{"formula": "RbAgNpBr6", "sg": "P-31c", "xc": "hybrid DFT (HSE06)", "calculated direct band gap [eV]": 2.37}
{"formula": "MgH₁₀As₄O₁₆", "sg": "P1̄", "xc": "hybrid DFT (HSE06)", "calculated direct band gap [eV]": 6.06, "calculated E_g^SOC [eV]": 6.03}
{"formula": "Fe₃TiSi₂", "sg": "P3̄m1", "xc": "hybrid DFT (HSE06)", "calculated direct band gap [eV]": 1.27, "calculated E_g^SOC [eV]": 1.22}
{"formula": "Cs₃PmP₂O₈", "sg": "P3̄m1", "xc": "hybrid DFT (HSE06)", "remark": "4f levels left out", "calculated direct band gap [eV]": 6.51}
{"formula": "PuScK₂O₄", "sg": "P2/m", "xc": "DFT (r2SCAN)", "calculated direct band gap [eV]": 0.84, "calculated E_g^SOC [eV]": 0.59}
{"formula": "InSr₂LiBr₆", "sg": "R3", "xc": "hybrid DFT (HSE06)", "calculated direct band gap [eV]": 4.04, "calculated E_g^SOC [eV]": 3.98}
{"formula": "SrPtIrO6", "sg": "P312", "xc": "hybrid DFT (HSE06)", "calculated direct band gap [eV]": 1.63}
{"formula": "CaNiO₅As", "sg": "P2₁2₁2₁", "xc": "hybrid DFT (HSE06)", "calculated direct band gap [eV]": 2.20}
{"formula": "Pb₂As₃O₆Cl", "sg": "Pnma", "xc": "r2SCAN+rVV10", "calculated direct band gap [eV]": 3.85, "calculated E_g^SOC [eV]": 3.51}
{"formula": "calcium metagermanate wollastonite", "sg": "P1̄", "xc": "hybrid DFT (HSE06)", "calculated direct band gap [eV]": 5.56, "calculated E_g^SOC [eV]": 5.42}
{"formula": "AlAcH₆", "sg": "R3̄m", "xc": "hybrid DFT (HSE06)", "calculated direct band gap [eV]": 4.46, "calculated E_g^SOC [eV]": 3.53, "calculated min. direct gap (incl. SOC) [eV]": 4.46}
{"formula": "CuSiF₆·4H₂O", "sg": "P2₁/c", "xc": "hybrid DFT (HSE06)", "calculated direct band gap [eV]": 5.32}
{"formula": "VNb₂Ra₃O₉", "sg": "P3̄m1", "xc": "hybrid DFT (HSE06)", "calculated direct band gap [eV]": 1.92, "calculated E_g^SOC [eV]": 1.74}
{"formula": "SrSiB₂O₆", "sg": "R3̄", "xc": "hybrid DFT (HSE06)", "calculated direct band gap [eV]": 7.69, "calculated E_g^SOC [eV]": 7.51}
{"formula": "C₁₅H₁₅N₃O₃S", "sg": "P1̄", "xc": "r2SCAN+rVV10", "calculated direct band gap [eV]": 3.42}
{"formula": "RhLi₂NaF₆", "sg": "R3", "xc": "hybrid DFT (HSE06)", "calculated direct band gap [eV]": 4.72, "calculated E_g^SOC [eV]": 4.62, "calculated min. direct gap (incl. SOC) [eV]": 4.64}
{"formula": "MnP₂S₆", "sg": "C2", "xc": "hybrid DFT (HSE06)", "calculated direct band gap [eV]": 1.30}
{"formula": "BaHf4(PO4)6", "sg": "R-3", "xc": "hybrid DFT (HSE06)", "calculated direct band gap [eV]": 7.03, "calculated E_g^SOC [eV]": 7.00, "calculated min. direct gap (incl. SOC) [eV]": 7.00}
{"formula": "BiFeTaO6", "sg": "P42nm", "xc": "hybrid DFT (HSE06)", "calculated direct band gap [eV]": 0.62}
{"formula": "EuAsO₃", "sg": "P2₁/m", "xc": "hybrid DFT (HSE06)", "calculated direct band gap [eV]": 0.30}
{"formula": "Y₂S₂BrCl", "sg": "Pmm2", "xc": "hybrid DFT (HSE06)", "calculated direct band gap [eV]": 3.88, "calculated E_g^SOC [eV]": 3.86}
{"formula": "Co5GaS8", "sg": "F-43m", "xc": "hybrid DFT (HSE06)", "calculated direct band gap [eV]": 1.11}
{"formula": "MgCaGeO₄", "sg": "Pnma", "xc": "hybrid DFT (HSE06)", "calculated direct band gap [eV]": 5.56, "calculated E_g^SOC [eV]": 5.56}
{"formula": "GaNbVO6", "sg": "P42nm", "xc": "r2SCAN+U", "calculated direct band gap [eV]": 1.49}
{"formula": "GaTeS3", "sg": "P21/c", "xc": "hybrid DFT (HSE06)", "calculated direct band gap [eV]": 0.69, "calculated E_g^SOC [eV]": 0.62, "calculated min. direct gap (incl. SOC) [eV]": 0.62}
{"formula": "C19H13N3", "sg": "P-1", "xc": "hybrid DFT (HSE06)", "calculated direct band gap [eV]": 3.68, "calculated E_g^SOC [eV]": 3.63}
{"formula": "Ca₅N₂S₂", "sg": "C2/m", "xc": "DFT (r2SCAN)", "calculated direct band gap [eV]": 1.92}
{"formula": "Pb₂K₂S₃", "sg": "I2₁3", "xc": "hybrid DFT (HSE06)", "calculated direct band gap [eV]": 2.27, "calculated E_g^SOC [eV]": 1.49, "calculated min. direct gap (incl. SOC) [eV]": 1.56}
{"formula": "PbHCl₃", "sg": "P1̄", "xc": "hybrid DFT (HSE06)", "calculated direct band gap [eV]": 4.93, "calculated E_g^SOC [eV]": 4.07, "calculated min. direct gap (incl. SOC) [eV]": 4.08}
{"formula": "In₂MgBiO₆", "sg": "R3", "xc": "hybrid DFT (HSE06)", "calculated direct band gap [eV]": 1.17, "calculated E_g^SOC [eV]": 0.77}
{"formula": "orthorhombic silicon diarsenide", "xc": "hybrid DFT (HSE06)", "calculated direct band gap [eV]": 1.63, "calculated E_g^SOC [eV]": 1.50}
{"formula": "SnAgYS₃", "sg": "Pnma", "xc": "hybrid DFT (HSE06)", "calculated direct band gap [eV]": 1.89, "calculated E_g^SOC [eV]": 1.84, "calculated min. direct gap (incl. SOC) [eV]": 1.84}